First-principles data

GGA-PBEsol gives tetragonal Co2Al3 (space group I4/mmm, no. 139) a density of states within about 0.4 eV of the Fermi level of 0.445 states/eV per atom, a spin polarisation near the Fermi level of 1.35 % and a largest spin moment on one atom of 0.571 μB.
GGA-PBEsol predicts that NbRuAu (space group Cmcm) has a density of states within about 0.2 eV of the Fermi level of 0.504 states/eV per atom, a shear modulus (Hill average) of 70.26 GPa, a Young's modulus (Hill average) of 190.4 GPa, a Poisson's ratio (Hill average) of 0.355, a longitudinal speed of sound in a polycrystal of 4.802 km/s and a transverse speed of sound in a polycrystal of 2.276 km/s.